Calculated properties

crystal  symmetry  functional  result
Gd$_{3}$Al$_{2}$  #136  r²SCAN  E$_{form}$ -0.4 eV per atom
CaRuO$_{4}$  #2  HSE06  calculated band-gap energy 2.3 eV
BeSe  P42/mnm  r²SCAN  average electron effective mass 0.46 m_e
La$_{2}$Pd$_{4}$SnP$_{3}$  #115  r²SCAN  density of states at the Fermi level with spin-orbit coupling 0.40 per eV per atom
SrPtBi$_{2}$  #63  r2SCAN+rVV10  volume-normalised absorption cross-section of a small spherical particle in water over 400–700 nm 20 μm²/μm³; volume-normalised absorption cross-section of a small spherical particle in water over 700–1350 nm 7.0 μm²/μm³
Ag$_{2}$As$_{3}$Se$_{6}$  #12  r²SCAN  ρλ product along the least favorable axis 39.3 ×10⁻¹⁶ Ω m²
Y$_{4}$CSe$_{3}$  #139  r²SCAN  K$_{0}$ 86 GPa
RaPtCm2O5  P4/mbm  r2SCAN shifted to the HSE06 gap  refractive index in the long-wavelength limit 2.29; electronic contribution to the dielectric constant 5.26; real part of the complex refractive index at 589 nm 2.37; birefringence Δn at long wavelengths 0.042; birefringence at 589 nm 0.053; V$_{d}$ 25
Hf$_{3}$SnN$_{2}$  #194  r²SCAN  interband part of Im ε(ω) at a photon energy of 3 eV 12; interband part of Im ε(ω) at a photon energy of 5 eV 6.2
CuN$_{4}$O$_{10}$  #11  r2SCAN+rVV10 shifted to the HSE06 gap  refractive index in the long-wavelength limit 1.85; electronic contribution to the dielectric constant 3.44; real part of the complex refractive index at 589 nm 1.94; birefringence Δn at long wavelengths 0.168; birefringence at 589 nm 0.241; V$_{d}$ 12
MnSi(BO$_{3}$)$_{2}$  #148  r2SCAN+U  nearest-neighbour bond length d(B–O) 1.37 Å; nearest-neighbour bond length d(Si–O) 1.79 Å; nearest-neighbour bond length d(Mn–O) 2.23 Å
K3RbCs2F6  C2/m, no. 12  r²SCAN  nearest-neighbour bond length d(K–F) 2.66 Å; nearest-neighbour bond length d(Rb–F) 2.84 Å; nearest-neighbour bond length d(Cs–F) 2.90 Å
Sc2ZnAs  Amm2  r²SCAN  volume per atom 19 Å^3/atom
Rb$_{3}$PaGe$_{2}$O$_{8}$  #164  r2SCAN shifted to the HSE06 gap  direct absorption edge (α = 1 μm⁻¹) 5.07 eV; calculated onset energy in excess of the band gap E$_{g}$ 0.57 eV; direct absorption edge (α = 10 μm⁻¹) 5.58 eV; α$_{dir}$(589 nm) 0.00 per μm; photovoltaic efficiency limit of a 0.5 μm film from direct optical transitions 0.0 %
La$_{2}$CoCuN  #123  r²SCAN  plasma frequency 3.28 eV; rms band velocity at the Fermi level 3.67 ×10⁵ m/s; ρ$_{0}$ × λ 18.3 ×10⁻¹⁶ Ω m²; smallest principal plasma frequency 3.02 eV; largest principal value of ω$_{p}$ 3.75 eV; resistivity scaling figure of merit ρλ for the best axis 13.3 ×10⁻¹⁶ Ω m²
MgHfCuAu  F-43m  r²SCAN  volume-normalised absorption cross-section of a small spherical particle in water over 400–700 nm 23 μm²/μm³; volume-normalised absorption cross-section of a small spherical particle in water over 700–1350 nm 5.8 μm²/μm³